Calculated properties

Au2HgSiS3Se in Cm was studied in r²SCAN, where its atomic volume equals 24 Å³ per atom. Within r²SCAN, K4HClBr2 in P2/m is found to have an atomic volume of 32 Å³ per atom.